{"formula": "CsAuP2S7", "sg": "C2/c, no. 15", "xc": "r2SCAN+rVV10", "EFG V_zz (Au) [×10²¹ V/m²]": 8.48, "EFG asymmetry parameter η at the Au site": 0.39}
{"formula": "LaCeCd2As2O2", "sg": "P4mm, no. 99", "xc": "DFT (r2SCAN)", "5d-projected electron count per La site in the occupied bands": 1.3, "occupied La 5d band centre relative to the VBM [eV]": -4.63, "4f-projected electron count per La site in the occupied bands": 0.2, "occupied La 4f band centre relative to the VBM [eV]": -3.71, "5d-projected electron count per Ce site in the occupied bands": 1.3, "occupied Ce 5d band centre relative to the VBM [eV]": -4.64}